formula, space group, case, functional, remark, largest spin moment on one atom [μB], experiment
K3CrH6, #225, -, EV93, -, 2.890, -
Rb4NiO4, #12, "neutral Ni monovacancy (VNi), 36 atoms per supercell", GGA-PBEsol, -, 1.053, -
MgCrGaS4, #74, "As at the S position (AsS) (next to 1 Cr, 2 Ga and 1 Mg), 1-in-16 replacement", GGA-PBEsol, -, 2.704, -
LiH2AsOF6, Imma, "neutral H vacancy, 44-atom cell", r2SCAN+rVV10, "doubtful: differences from other cells or methods may come from unequal k-meshes, smearings or other settings", 0.420, -
Li2CrO2F, P-3m1, -, r2SCAN+rVV10, not the ground state, 2.574, -
NaCrSe2(11-20) surface, #160, 7.4 Å thick film, r2SCAN+rVV10, -, 3.145, -
Ta2Fe3Sn, #194, "In at the Sn position (InSn), 1-in-6 replacement", mTASK, -, 2.704, -
Ra2ZrSnO6, #225, "Rb at the Ra position (RbRa), 1-in-8 replacement", DFT-LDA, -, 0.038, -
CoMn2TiO6, #146, -, N12, -, 2.999, -
RhCo2Al3(110) surface, #123, 6.1 Å thick film, r²SCAN, doubtful, 1.061, -
Ca2MnO4(010) surface, #55, 9.2 Å thick film, GGA-PBEsol, -, 2.543, -
NpOS(100) surface, #129, 9.4 Å thick film, GGA-PBEsol, -, 2.861, -
ordered Na0.5Li0.5HS, #5, "As at the S position (AsS), 1-in-8 replacement", r²SCAN, doubtful: the result may have an error that comes from the set-up or the analysis, 0.101, -
beta1-K2UF6(10-10) surface, -, 11.3 Å thick film, HISS, -, 1.692, -
RbCrVCl6, -, "slab model of the (11-20) surface, t ≈ 9 Å, outermost Cl atoms replaced with Br", HSE, -, 3.326, -
FeTa2O6, #12, -, r²SCAN, -, 3.654, FeTa2O6 (P42/mnm): ordered moment = 4.08 μB (for Fe)
CuSiO3, #51, -, r2SCAN+rVV10, not the ground state, 0.723, -
MgMnF4(001) surface, #15, 3.6 Å thick film, GGA-PBEsol, -, 4.320, -
KNdS2, #166, -, BEEF-vdW, -, 2.977, -
Ga2B4As3Sb3, P3m1, "neutral As-on-B antisite (site 2 of 4), 36-atom cell", r2SCANh, -, 0.000, -
MgCd6ZnSe8, I-4m2, "neutral Cd vacancy, 32-atom cell", revM11, -, 0.353, -
ordered Zr0.5Ti0.5SeTe, -, "Sc at the Zr position (ScZr) in a sheet, 1-in-12 replacement", HSEsol, -, 0.137, -
orthorhombic CuGeO3, #51, -, LDA+U, not the ground state, 0.705, -
Mn2AlSi(100) surface, #139, 3.7 Å thick film, SOGGA, -, 3.062, -